First-principles data

PbCa2SrTe3Se [Pm] was studied in r2SCAN50+SOC, where its theoretical VBM–CBM gap equals 4.2 eV.

ZnMgSSe [P6_3mc] (P = 1 GPa) was studied in DD-r2SCANH, where its theoretical VBM–CBM gap equals 3.8 eV.

AlAg2BS4 [I-4] ((001)-plane biaxial strain: +1.5%, cell clamped out of plane) was studied in DFT (r2SCAN), where its mean distance to the closest neighbouring atom equals 2.158 angstrom, its shortest Al–neighbor distance in the first coordination shell equals 2.283 angstrom and its maximum distance from Al to its first-shell neighbors equals 2.283 angstrom.

Within DFT (LDA), Ga2CdZnZr8 [P422] is found to have a V/N of 20 A^3/atom.

Within PET-OMat-S (machine-learned potential), HfV2Al3In [Fmm2] is found to have a modulus of rigidity (Hill average) of 71.03 GPa, a Hill Young's modulus E_H of 177.7 GPa, a highest zone-center phonon frequency of the computed cell of 364.7 cm-1, an alloy formation enthalpy from the I4/mmm parent compounds HfV2In4 and HfV2Al4 of 26.68 meV per atom, a Poisson's ratio (Hill) of 0.251 and a polycrystalline P-wave velocity of 5.630 km s⁻¹.

Within PET-MAD-S 1.6 (machine-learned potential), SnAgSb2 [Cmmm] is found to have a V/N of 26 A^3/atom.

Cd4MgS5 [R3m] ((11-20)-plane biaxial strain: -3.6%, cell clamped out of plane) was studied in PET-MAD-S 1.6 (machine-learned potential), where its energy difference ΔE with respect to the unstrained lattice equals 28.26 meV per atom and its average in-plane stress (tensile positive) equals -5.381 GPa.

NiFe3PdCr [R3m] was studied in AM05, where its density of states within about 0.4 eV of the Fermi energy equals 1.733 states/eV per atom, its spin polarization near the Fermi level equals 6.45 % and its maximum local spin moment equals 2.384 μ_B.

NaClF2 [P6_3/mmc] was studied in HSE12, where its theoretical VBM–CBM gap equals 4.8 eV.

hafnium(IV) telluride [P6_3mc] was studied in rVV10, where its frequency of the lowest Γ-point optical mode (negative values denote imaginary frequencies) equals 16.66 cm-1.

Ga4InP2As3 [R3m] was studied in DD-r2SCANH, where its theoretical VBM–CBM gap equals 1.5 eV.

Within DFT (PBEsol), GaY2Si2 [P4/mbm] is found to have a formation energy from the elements of -0.8 eV per atom.